Compound; Symmetry; Method; Frequency of the most intense IR-active phonon [1/cm]; Highest infrared intensity among the vibrational modes [km/mol]; sum of infrared (IR) band intensities [km/mol]; Highest longitudinal-optic (LO) polar mode frequency [1/cm]
MoBr3; P63/mcm; r2SCAN+U+rVV10 and HSE06; 208; 203; 309; 263
orthorhombic magnesium sesquicarbide (Mg2C3); Pnnm, #58; r2SCAN; 1753; 3019; 6687; 1853
orthorhombic Al10Ge2O19; Cmc21, #36; r2SCAN; 551; 1379; 21996; 1045
tetragonal potassium hexafluoroniobate (KNbF6); P42/mcm, #132; r2SCAN; 611; 864; 2306; 696
hexagonal Ba3O9Pt2Zr; P63/mmc, #194; r2SCAN; 671; 2891; 13767; 763
CrTa2F12; P-1; r2SCAN+U+rVV10 and HSE06; 570; 878; 4251; 742
monoclinic AgHgPS4; Pc, #7; r2SCAN; 503; 490; 2470; 550
tetragonal InPd2SbZr2; I-42d, #122; r2SCAN; 191; 759; 1158; 212
CaYAl3O7; P21; r2SCAN; 785; 1311; 7862; 940
pyrochlore lanthanum hafnium oxide; Fd-3m, #227; r2SCAN; 289; 7143; 11813; 646
triclinic F4SnZn; P-1, #2; r2SCAN; 391; 270; 1888; 503
orthorhombic BaF5Sb; Pbcm, #57; r2SCAN; 302; 473; 1972; 537
tetragonal MgP4Si2Zn; I-4, #82; r2SCAN; 481; 1450; 3284; 512
tetragonal F6KNiRb2; I4/mmm, #139; r2SCAN+U and HSE06; 478; 724; 1594; 672
Hg(NH2)Cl; Pmma; r2SCAN+rVV10 and r2SCAN; 3302; 1179; 2428; 3377
orthorhombic barium indate (Ba2In2O5); Pmm2, #25; r2SCAN; 276; 1206; 5971; 713